Calculated properties

Within DFT (r2SCAN), orthorhombic Ca$_2$LaRh (Cmcm, No. 63) is found to have a lattice parameter a of 3.958 angstrom, a b lattice parameter of 13.09 angstrom, a c-axis lattice parameter of 9.868 angstrom, a mass per unit volume of 4.183 g/cm³, a mean NN distance of 2.884 angstrom and a minimum distance between any two atoms of 2.659 angstrom.
Within HISS, a (100)-oriented surface of monoclinic Y$_2$RhSn (P2$_1$/m, No. 11) (17.4 Å slab) (remark: doubtful: it includes the strain energy of another functional's geometry) is found to have a specific surface energy of 1.1 J m⁻².
Within DFT-PBEsol, a neutral Ti-on-Ta antisite in Ti2TaAg3Al6 (I4mm) (48-atom cell, from the pure elements) is found to have a ΔE$_f$ of -0.4 eV.
Within DFT (LDA), neutral Ta on the Ru site (next to 2 Ta and 6 Ti) in orthorhombic Ti$_5$TaRu$_6$ (Immm, No. 71) (periodic cell with 24 atoms) (remark: doubtful: the average over energy may be far from the value at the Fermi level itself, and can even change the other way) is found to have a DOS within ~0.4 eV of E$_F$ of 0.386 states/eV per atom.
Within DFT-PBEsol, the (11-20) surface of NdAl2Ge2 (P-3m1) (6.3 Å film) is found to have a DOS within ~0.2 eV of E$_F$ of 1.084 states/eV per atom, a spin polarization near the Fermi level of 72.33 % and a maximum spin magnetic moment on a single atom of 3.378 Bohr magnetons.
Within r2SCAN-L, a film with its surfaces parallel to the (10$\bar{1}$0) planes of Sc$_3$RhCu$_2$ (≈8-Å-thick layer, film plane {211} in the underlying cubic frame) is found to have an E$_{vac}$ − E$_F$ of 3.4 eV.
P substituting for As (site 4 of 6) in monoclinic BaAs$_2$ (Pc, No. 7) (1 in every 24 substituted) was studied in DFT (r2SCAN), where its lattice parameter a equals 6.626 angstrom, its b lattice parameter equals 12.71 angstrom, its c-axis lattice parameter equals 8.138 angstrom, its mean dopant–neighbour distance over the 2 closest atoms equals 2.344 angstrom and its change in cell volume per atom equals -0.327 %.
monoclinic ordered Mg$_{0.125}$Cd$_{0.375}$Zn$_{0.5}$O (Pm, No. 6) was studied in r2SCAN0, where its calculated largest E$_g$ near the Fermi energy equals 2.916 eV and its calculated E$_{LUMO}$ − E$_{HOMO}$ equals 2.916 eV.
Within DFT-PBEsol, a Zr substitutional on Dy in DyRh2Si2 (I4/mmm) (1 in 5) is found to have a substitutional energy of 0.6 eV.
Ga substituting for Al in tetragonal Ta$_2$Co$_2$Al (P4/mbm, No. 127) (1 in every 6 substituted) was studied in DFT (r2SCAN), where its DOS within ~0.4 eV of E$_F$ equals 0.559 states/eV per atom.
Within DFT (r2SCAN), a (001)-oriented surface of orthorhombic Mg$_2$YPd (Cmcm, No. 63) (4.1 Å slab) is found to have a mean NN distance of 2.750 angstrom, a distance between the top and bottom atomic planes of the slab of 3.029 angstrom and a minimum distance between any two atoms of 2.693 angstrom.
In2PSb (I-42d) was studied in DFT-PBEsol, where its B$_0$ equals 53 GPa.
The (100) surface of SiSn (Pmna) (6.3 Å film, hydrogen-capped) was studied in DFT-PBEsol, where its excess energy per unit surface area vs. the bulk and free H$_2$ molecules equals 0.227 J m⁻².
Within PET-OMat-S (machine-learned potential), neutral H in an interstitial position in monoclinic Sc$_4$AuSe$_3$ (P2/c, No. 13) (32-site supercell, all Δμ = 0 relative to the elemental phases) is found to have a ΔE$_f$ of 0.1 eV.
Within PBEsol+DMFT, a neutral Fe-on-Hf antisite (8-fold site) in Hf4FeZn3 (P4/mmm) (32-atom cell) is found to have a largest persistent d-electron local moment in the paramagnet of 2.176 Bohr magnetons and a maximum instantaneous local moment of a d shell of 2.473 Bohr magnetons.
A neutral Nb monovacancy in cubic NbCo$_4$Ni (F$\bar{4}$3m, No. 216) (24-site supercell, all Δμ = 0 relative to the elemental phases) was studied in DFT-PBEsol, where its ΔE$_f$ equals 4.7 eV.